Calculated properties

gas-phase adduct of Ti(CH3O)Cl3 with CH3OH preceding protonolysis to Ti(CH3O)2Cl2 and HCl, S = 0 | PBE0-D3(BJ)//ωB97X-D3(BJ) (remark: not checked against measurements) | enthalpy at 298 K relative to the separated reactants: -48.4 kJ/mol
reactant complex of the gas-phase oxidative addition Mo(CH2CHCH2)Cp(CO) + CH4 → MoH(CH2CHCH2)(CH3)Cp(CO), S = 0 | PW6B95-D3(BJ)//ωB97X-D3(BJ) (remark: not checked against measurements) | enthalpy at 298 K relative to the separated reactants: -25.2 kJ/mol
intermediate of the ligand exchange ZrCl4 + Al(N(CH3)2)3 → Zr(N(CH3)2)Cl3 + Al(N(CH3)2)2Cl in the gas phase, S = 0, new bonds formed and old bonds not yet broken | r²SCAN-D4//ωB97X-D3(BJ) (remark: not checked against measurements) | enthalpy at 298 K relative to the separated reactants: -172.2 kJ/mol
prereaction complex for the ligand exchange TaH3F2(g) + AlH3(g) → TaH4F(g) + AlH2F(g), S = 0 | r²SCAN-D4//ωB97X-D3(BJ) (remark: not checked against measurements) | enthalpy at 298 K relative to the separated reactants: -139.8 kJ/mol
product complex of the gas-phase protolysis Rh(C2H4)2Cp + CH3CH2OH → Rh(CH3CH2O)(C2H4)2 + CpH, S = 0 | PW6B95-D3(BJ)//ωB97X-D3(BJ) (remark: not checked against measurements) | enthalpy at 298 K relative to the separated reactants: 105.3 kJ/mol
product complex of the gas-phase protolysis Ta(N(CH3)2)5 + CH3CH(CH3)OH → Ta(CH3CH(CH3)O)(N(CH3)2)4 + HN(CH3)2, S = 0 | r²SCAN-D4//ωB97X-D3(BJ) (remark: not checked against measurements) | enthalpy at 298 K relative to the separated reactants: -112.4 kJ/mol
the reactant complex of the gas-phase protolysis Mo(OH)3F3 + H2O → Mo(OH)4F2 + HF, singlet | ωB97M-V//ωB97X-D3(BJ) (remark: not checked against measurements) | enthalpy at 298 K relative to the separated reactants: -46.2 kJ/mol
gas-phase adduct of Ta(NH2)Cl4 with NH3 preceding protonolysis to Ta(NH2)2Cl3 and HCl, S = 0 | r²SCAN-D4//ωB97X-D3(BJ) (remark: not checked against measurements) | enthalpy at 298 K relative to the separated reactants: -91.7 kJ/mol